compound  space group  functional  result
tetragonal indium monofluoride  P4/nmm  r²SCAN+rVV10  interband imaginary permittivity ε″ at 3 eV 10; interband imaginary permittivity ε″ at 5 eV 5.8
tetragonal BaCa₂Al  P4/mmm  r2SCAN  interband imaginary permittivity ε″ at 0.5 eV 33; interband imaginary permittivity ε″ at 0.75 eV 47; interband imaginary permittivity ε″ at 1 eV 24; interband imaginary permittivity ε″ at 1.25 eV 19; interband imaginary permittivity ε″ at 1.5 eV 15; interband imaginary permittivity ε″ at 2 eV 9.9
orthorhombic La₃Ir₂Si₃  Cmcm  r2SCAN  interband imaginary permittivity ε″ at 3 eV 12; interband imaginary permittivity ε″ at 5 eV 8.5
orthorhombic Ti₂Ta₃B₆  Cmmm  r2SCAN  interband imaginary permittivity ε″ at 3 eV 16; interband imaginary permittivity ε″ at 5 eV 11
monoclinic Sc₂Cr₂C₃  C2/m  r2SCAN  interband imaginary permittivity ε″ at 0.5 eV 50; interband imaginary permittivity ε″ at 0.75 eV 40; interband imaginary permittivity ε″ at 1 eV 29; interband imaginary permittivity ε″ at 1.25 eV 24; interband imaginary permittivity ε″ at 1.5 eV 18; interband imaginary permittivity ε″ at 2 eV 18
tetragonal Ta₄MnFe₃  P4/mmm  r2SCAN  interband imaginary permittivity ε″ at 0.5 eV 53; interband imaginary permittivity ε″ at 0.75 eV 28; interband imaginary permittivity ε″ at 1 eV 22; interband imaginary permittivity ε″ at 1.25 eV 28; interband imaginary permittivity ε″ at 1.5 eV 27; interband imaginary permittivity ε″ at 2 eV 29
Zr10Zn3Bi3  P-62m  r2SCAN  interband imaginary permittivity ε″ at 0.5 eV 68; interband imaginary permittivity ε″ at 0.75 eV 43; interband imaginary permittivity ε″ at 1 eV 35; interband imaginary permittivity ε″ at 1.25 eV 25; interband imaginary permittivity ε″ at 1.5 eV 20; interband imaginary permittivity ε″ at 2 eV 20
Mg3Pt12Ga  P4/mmm  r2SCAN  interband imaginary permittivity ε″ at 0.5 eV 69; interband imaginary permittivity ε″ at 0.75 eV 49; interband imaginary permittivity ε″ at 1 eV 36; interband imaginary permittivity ε″ at 1.25 eV 35; interband imaginary permittivity ε″ at 1.5 eV 31; interband imaginary permittivity ε″ at 2 eV 29
orthorhombic LaAg₅Ga₂  Immm  r2SCAN  interband imaginary permittivity ε″ at 0.5 eV 84; interband imaginary permittivity ε″ at 0.75 eV 53; interband imaginary permittivity ε″ at 1 eV 38; interband imaginary permittivity ε″ at 1.25 eV 29; interband imaginary permittivity ε″ at 1.5 eV 23; interband imaginary permittivity ε″ at 2 eV 12
tetragonal TiCuP₂  P4/nmm  r2SCAN  interband imaginary permittivity ε″ at 0.5 eV 21; interband imaginary permittivity ε″ at 0.75 eV 20; interband imaginary permittivity ε″ at 1 eV 27; interband imaginary permittivity ε″ at 1.25 eV 28; interband imaginary permittivity ε″ at 1.5 eV 27; interband imaginary permittivity ε″ at 2 eV 27
orthorhombic LaRuRhB₂  F222  r2SCAN  interband imaginary permittivity ε″ at 0.5 eV 30; interband imaginary permittivity ε″ at 0.75 eV 23; interband imaginary permittivity ε″ at 1 eV 19; interband imaginary permittivity ε″ at 1.25 eV 13; interband imaginary permittivity ε″ at 1.5 eV 13; interband imaginary permittivity ε″ at 2 eV 17
cubic Sc₂ZnIn  Fm3̄m  r2SCAN  interband imaginary permittivity ε″ at 3 eV 12; interband imaginary permittivity ε″ at 5 eV 8.5
orthorhombic Ni₄Cu₉Al₁₁  Cmmm  r2SCAN  interband imaginary permittivity ε″ at 3 eV 14; interband imaginary permittivity ε″ at 5 eV 7.3
tetragonal Ti₄Fe  I4/mmm  r2SCAN  interband imaginary permittivity ε″ at 3 eV 20; interband imaginary permittivity ε″ at 5 eV 7.7
tetragonal Cu₃Ag  P4/nmm  r2SCAN  interband imaginary permittivity ε″ at 3 eV 5.2; interband imaginary permittivity ε″ at 5 eV 5.4
tetragonal MnNi₂Cu  I4̄m2  r2SCAN  interband imaginary permittivity ε″ at 3 eV 14; interband imaginary permittivity ε″ at 5 eV 7.1